DFT results

r²SCAN ΔSCF gives a Hf atom (bonded to 6 O at 2.05 to 2.18 Å and 1 H at 2.21 Å; bonded to the added H; 2.8 Å into the monoclinic HfO2(010) from the electrode's outer plane) at H on O's site (1.8 Å into the monoclinic HfO2(010) from the electrode's outer plane) in a stack of W(110)/m-HfO2(010)/W(110) (+5.6 O/nm²) (remark: atoms' shifts narrowly missed their lab check; one small model of the interface; includes a wider rearrangement of the stack; a final state screened by an electron from the metal, up to 1 eV under the poorly screened one; the oxide's binding energies are probably too high) an EB^F(Hf 4f, solid) − EB^V(Hf 4f, HfF4 gas) of -9.06 eV.